Computed values

| compound | space group | case | measured | functional | remark | result |
|---|---|---|---|---|---|---|
| ScAgP₂S₆ | #163 | - | - | r²SCAN+rVV10 | - | d_NN(P–S) 2.03 Å; d_NN(Sc–S) 2.60 Å; d_NN(Ag–S) 2.78 Å |
| Cr₂FeSe₄ | #12 | (100) facet, Cr-terminated, with Se beneath, from the bulk band edges | - | r2SCAN | - | electron affinity χ 5.60 eV |
| periclase (magnesium oxide) | - | cobalt at an interstitial site | - | DD-RSH-CAM | further charges may be stable | zero-phonon line energy E_ZPL for capture of a hole by the defect with charge +1 5.05 eV; reorganization energy for hole capture by the q = +1 defect 1.57 eV; average phonon energy ⟨ħω⟩ for hole trapping at a defect of charge +1 65 meV; crossing-point barrier for nonradiative multiphonon hole capture by the center in charge state +1 1.93 eV; luminescence peak if a centre of charge +1 captures a hole radiatively 3.48 eV; 300 K emission peak width (FWHM) for capture of a VBM hole by the +1 charge state 0.82 eV |
| ReTl₂KBr₈ | #10 | - | - | r²SCAN+rVV10 | - | magnitude of the Re spin magnetic moment with spin-orbit coupling 1.53 μ_B; net spin magnetic moment including spin–orbit interaction 1.95 μB per formula unit |
| Co2Si-type dinickel germanide | - | dilute boron-for-germanium substitution | - | r2SCAN | with a chemical potential of -0.4 eV for the replaced atom | solution energy referenced to the solute's elemental chemical potential 0.24 eV |
| Al₃BC₃ | #185 | cobalt-for-aluminum substitution, Wyckoff 6c, x = 0.35, y = 0, z = 0.89, in the chemical potential limit that most favors the defect | - | r²SCAN with HSE06 band edges | - | formation energy at the VBM for charge state +2 3.06 eV; formation energy at the VBM for charge state +1 3.05 eV; formation energy at the VBM for charge state 0 3.48 eV; formation energy at the VBM for charge state -1 4.33 eV; formation energy at the VBM for charge state -2 6.45 eV; formation energy at the VBM for charge state -3 9.31 eV |
| strontium zinc niobate | #164 | (01-11) facet, terminated by Sr₂O₂ (out of Sr₃O₃), with ZnNb₂O₆ beneath, from the bulk band edges | - | r2SCAN | - | ionization potential 4.22 eV |
| cuprite (cuprous oxide) | - | fluorine-for-oxygen substitution | - | r²SCAN with HSE06 band edges | - | (-1/0) thermodynamic transition level above the valence band edge 1.03 eV; (-1/0) thermodynamic transition level below the conduction band edge 1.00 eV |
| AgCuIn2Se4 | I-4 | (101) surface, ending in Se over In, Se and In, from the bulk band edges | - | r²SCAN+rVV10 | - | electron affinity χ 5.23 eV |
| Zn₂SrAs₂ | #164 | (10-12) facet, terminated by half a plane of Sr, with Zn beneath, from the bulk band edges | - | r2SCAN | - | electron affinity χ 2.44 eV |
| silica | - | interstitial carbon (Cᵢ) diffusion, α-quartz, q=0 | - | RPA+ on HSE06's orbitals | The r2SCAN search in 72 sites also met a path whose top is at only about 2.5 eV; The lowest form's or the saddle's largest moves, in the smaller cell and then in HSE06, add up to over 0.8 Å, so HSE06's value is less sure; In earlier runs, with structures that HSE06 relaxed itself, its barrier was 3.09 eV, so r2SCAN's may not suit this or the later methods; this method missed its lab check | migration barrier in all three dimensions 3.29 eV |
| SnBa₃TeS₄ | #63 | tin vacancy | - | r²SCAN+rVV10 with HSE06 band edges | further charges may be stable | (0/+2) thermodynamic transition level above the valence band edge 0.78 eV; (0/+2) thermodynamic transition level below the conduction band edge 1.98 eV; (-2/0) thermodynamic transition level above the valence band edge 1.44 eV; (-2/0) thermodynamic transition level below the conduction band edge 1.32 eV; (-4/-2) thermodynamic transition level above the valence band edge 1.70 eV; (-4/-2) thermodynamic transition level below the conduction band edge 1.06 eV |
| cubic SrSnO3 | Pm-3m | - | SrSnO3 (perovskite, Pnma): density = 6.434 g/cm³ (from unit-cell volume) | r2SCAN | - | energy above hull (E_hull) 35 meV per atom; cohesive energy per atom 5.16 eV per atom; density 6.31 g cm⁻³; formation energy with SOC -2.442 eV per atom |
| Ba₂GeSb₄S₁₀ | #135 | antimony vacancy, Wyckoff position 8h (0.13, 0.41, 0), at the chemical potential limit most favourable to the defect | - | r²SCAN+rVV10 with HSE06 band edges | further charges may be stable | formation energy at the VBM for charge state +1 -0.06 eV; formation energy at the VBM for charge state 0 1.32 eV; formation energy at the VBM for charge state -1 1.82 eV; formation energy at the VBM for charge state -2 3.50 eV; formation energy at the VBM for charge state -3 3.95 eV |
| manganese(II) phosphate | #14 | (011) facet, terminated by half a plane of O, with Mn, half a plane of O and P beneath, from the bulk band edges | - | r²SCAN+U | - | ionization potential 6.39 eV |
| TiLiF₅ | #15 | gallium-for-titanium substitution, in the growth environment that most promotes this defect | - | r²SCAN with HSE06 band edges | further charges may be stable | formation energy (E_F = E_g/2) 0.74 eV |
| Cd₃MgTe₄ | #38 | (010) facet, MgCdTe₂-terminated, with Cd₂Te₂ beneath, from the bulk band edges | - | HSE06 | - | electron affinity χ 3.93 eV |
| T-yttrium tantalate | - | (112) facet, O-terminated, with 2 O beneath | - | r2SCAN | - | energy of occupied surface states above the valence band maximum 0.44 eV; mean tensile surface stress (τ_11 + τ_22)/2 1.3 N/m |
| lithium orthotantalate | #13 | - | - | r2SCAN | - | d_NN(Ta–O) 1.88 Å; d_NN(Li–O) 2.04 Å |
| Bi₂CaO₄ | #15 | (11-1) facet, O-terminated, with Bi, BiO, 2 O, O and Bi beneath | - | r2SCAN | - | outward displacement of the outermost O atoms relative to the slab centre -0.17 Å |
| SnCsSe₃ | #2 | (11-1) facet, Se-terminated, with Se and SnSe beneath | - | r²SCAN+rVV10 | - | outward displacement of the outermost Se atoms relative to the slab centre -0.10 Å |
| barium tetratitanate | #59 | niobium-for-titanium substitution, atomic position 4e: 0.25, 0.54, 0.69 | - | HSE06 | - | zero-phonon line energy E_ZPL for capture of a hole by the defect with charge 0 4.01 eV; reorganization energy for hole capture by the q = 0 defect 0.85 eV; average phonon energy ⟨ħω⟩ for hole trapping at a defect of charge 0 95 meV; lower-bound Huang-Rhys factor for capture of a hole by the defect with charge 0 9.0; crossing-point barrier for nonradiative multiphonon hole capture by the center in charge state 0 2.91 eV; luminescence peak if a centre of charge 0 captures a hole radiatively 3.15 eV |
| ReLi₅O₆ | #12 | tungsten-for-rhenium substitution | - | r²SCAN with HSE06 band edges | - | (+2/+3) thermodynamic transition level above the valence band edge 0.49 eV; (+2/+3) thermodynamic transition level below the conduction band edge 3.11 eV |
| indium monosulfide | #160 | chlorine-for-sulfur substitution, site 3a: 0 0 0.29 | - | HSE06 | further charges may be stable | (-1/+1) thermodynamic transition level above the valence band edge 1.62 eV; (-1/+1) thermodynamic transition level below the conduction band edge 0.04 eV |